Calculated properties

ZnFeVO4 (C2/m); HSE; calculated least direct gap 1.83 eV
Ti2Rh3Zn (No. 123); r²SCAN; mean Bader basin volume (Ti) 9.1 Å³; mean Bader basin volume (Rh) 18.6 Å³; mean Bader basin volume (Zn) 11.6 Å³
MoNiSi (No. 11); r²SCAN; states at the Fermi level per eV per atom of its element (Mo 4d) 1.30; states at the Fermi level per eV per atom of its element (Ni 3d) 0.67; states at the Fermi level per eV per atom of its element (Si 3p) 0.12
Pt4InSn12 (No. 204); r²SCAN; states at Fermi level with spin-orbit coupling 0.39 per eV per atom
NbFe4Sn (No. 216); r²SCAN; states at the Fermi level per eV per atom of its element (Nb 4d) 0.20; states at the Fermi level per eV per atom of its element (Fe 3d) 0.20; states at the Fermi level per eV per atom of its element (Sn 5s) 0.017; states at the Fermi level per eV per atom of its element (Sn 5p) 0.12
EuAu2 (No. 74); r²SCAN; formation energy -0.82 eV/atom
Ba4SnP4 (No. 137); r2SCAN+rVV10; distance to the next valence band 0.00 eV
CaZn9In2 (No. 166); r²SCAN; permittivity at 633 nm (ε1) -25; permittivity at 633 nm (ε2) 35
Ca2Rh (No. 139); r2SCAN+rVV10; calculated band gap 0.00 eV
Co8O2(TeO6)(AsO4)2 (P21/c); r2SCAN+U shifted to the HSE06 gap; refractive index at long wavelengths 1.98; electronic permittivity 3.91; refractive index at 589 nm 2.03; birefringence at long wavelengths 0.024; birefringence at 589 nm 0.032; onset of direct absorption at 1 per μm 3.24 eV
TiVF6 (Fm-3m); r2SCAN+U; Curie temperature 35 K; mean field temperature 43 K; Curie Weiss temperature 43 K; magnon bandwidth 14 meV; spin wave stiffness 72 meV Å²; exchange stiffness 0.72 pJ/m
Cu2Si (No. 141); r²SCAN; colour CIELAB (L*) 84; colour CIELAB (a*) 3; colour CIELAB (b*) 5; colour CIELAB (C*) 6
TiIr2Pd (P4/mmm); r²SCAN; colour CIELAB (L*) 85; colour CIELAB (a*) 0.00; colour CIELAB (b*) -2; colour CIELAB (C*) 2
Tb3ReO7 (No. 38); r²SCAN (remark: 4f levels left out); energy above hull 32 meV/atom; density 8.94 g/cm³; net moment without 4f moments 0.00 μB per formula unit
K2Pa2O5F2 (No. 139); r²SCAN; volume 18.8 Å³/atom
TlIBr4 (No. 15); r2SCAN+rVV10; electron mass within layers 1.2 m_e; electron density of states mass 1.1 m_e; effective density of conduction states at 300 K 2.8e+19 per cm³; distance to the next conduction band 0.29 eV; hole mass 2.6 m_e; hole mass within layers 1.9 m_e